Al(Me-amd)(CH3) adsorbed on Al/Cu-terminated η2-CuAl(001) (axes b < c < a), Me-amd: N,N'-dimethylacetamidinate by rev-vdW-DF2 -> shortest Al–Cu bond length between adsorbate and surface 2.41 Å, shortest Al-Al bond length at the adsorbate/surface interface 2.88 Å, shortest N–Al bond length between adsorbate and surface 1.99 Å, shortest C–Al bond length between adsorbate and surface 2.08 Å, longest Al-C bond length in the adsorbate 2.52 Å, Al-N bond length of the adsorbed species 1.97 Å
adsorbed Al(CH3)I on θ-CuAl2(101) with mixed Al/Cu termination by rev-vdW-DF2 -> shortest Al–Cu bond length between adsorbate and surface 2.36 Å, shortest Al-Al bond length at the adsorbate/surface interface 2.79 Å, shortest I–Al bond length between adsorbate and surface 2.96 Å, Al-C bond length of the adsorbed species 1.96 Å, C-H bond length of the adsorbed species 1.10 Å, Al-I bond length of the adsorbed species 2.67 Å